Simulation summary

Within DFT (PBE), the Pt-Cu-Al compound Pt3Cu3Al2 (space group R-3m) is found to have a volume of 15 Å³ per atom.